a-SiO2 (4.1 OH/nm²), reaction O-H* + MoOF4 → O-MoOF3* + HF at a full inhibitor layer of acetic acid (bound by AcOH + OH* → C2H3O2* + H2O; 3.4 per nm²), less one molecule per cell,, 1.45 nm² cell, gas at 10 Pa | transition-state theory on optB88-vdW//r²SCAN+rVV10 (remark: not checked against measurements; one patch of a glass that a learned potential made; the slab has a lower form; with estimated vibrations) | lg(r_net / s⁻¹) per site, competing pathways excluded, T = 250 °C: -0.7 | lg(r_net / s⁻¹) per site, competing pathways excluded, T = 400 °C: -0.8 | lg(r_net / s⁻¹) per site, competing pathways excluded, T = 550 °C: -0.7
clean Ru(0001), reaction [C6H6N]* + Ru(PhEt)(Et-chd) → [C6H6N]Ru(PhEt)* + Et-chd (Ru(PhEt)(Et-chd) = (1-ethyl-1,4-cyclohexadiene)(ethylbenzene)ruthenium) at a full inhibitor layer of aniline (bound by aniline → C6H6N* + ½ H2; 1.9 per nm²), 1.57 nm² cell, gas at 10 Pa | transition-state theory on rev-vdW-DF2//r²SCAN+rVV10 (remark: not checked against measurements; a spectator ligand has slipped on or left its metal; from a constrained structure, not a true saddle; the true top may be higher; with estimated vibrations) | lg(r_net / s⁻¹) per site, competing pathways excluded, T = 150 °C: -8.7 | lg(r_net / s⁻¹) per site, competing pathways excluded, T = 250 °C: -7.1 | lg(r_net / s⁻¹) per site, competing pathways excluded, T = 350 °C: -6.0
clean W(110), reaction thiophene → C4H4S* (with its ring open), 1.13 nm² cell, gas at 10 Pa | transition-state theory on rev-vdW-DF2//r²SCAN+rVV10 (remark: this method missed its lab check on sticking probabilities; the saddle may be that of another motion) | lg(r_net / s⁻¹) per site, competing pathways excluded, T = 150 °C: 4.4 | lg(r_net / s⁻¹) per site, competing pathways excluded, T = 250 °C: 4.4 | lg(r_net / s⁻¹) per site, competing pathways excluded, T = 350 °C: 4.4 | lg(r_net / s⁻¹) per site, competing pathways excluded, T = 450 °C: 4.3
β-Si3N4(0001) (surface groups per nm²: 6.0 Si-H, 6.0 NH), reaction Si-H* + aniline → Si-NHPh* + H2, 1.50 nm² cell, gas at 10 Pa | transition-state theory on HSE06-D3(BJ)//r²SCAN+rVV10 (remark: r2SCAN+rVV10 missed its lab check on sticking probabilities) | lg(r_net / s⁻¹) per site, competing pathways excluded, T = 150 °C: -19.5 | lg(r_net / s⁻¹) per site, competing pathways excluded, T = 250 °C: -15.9 | lg(r_net / s⁻¹) per site, competing pathways excluded, T = 350 °C: -13.4 | lg(r_net / s⁻¹) per site, competing pathways excluded, T = 450 °C: -11.6
a-HfO2 (6.7 OH/nm²), reaction FC6H4NH2 → FC6H4NH2* (which only swaps a proton with the surface), 1.19 nm² cell, gas at 10 Pa | transition-state theory on ωB97M-V//r²SCAN+rVV10 (remark: r2SCAN+rVV10 missed its lab check on sticking probabilities; a lower path may exist; one patch of a glass that a learned potential made; other bonds change too; the product can fall back, so it assumes a further step that takes 1 s; the saddle may be that of another motion; the step only swaps a proton, and leaves the molecule whole) | lg(r_net / s⁻¹) per site, competing pathways excluded, T = 150 °C: -1.2 | lg(r_net / s⁻¹) per site, competing pathways excluded, T = 250 °C: -0.7 | lg(r_net / s⁻¹) per site, competing pathways excluded, T = 350 °C: -2.8 | lg(r_net / s⁻¹) per site, competing pathways excluded, T = 450 °C: -4.3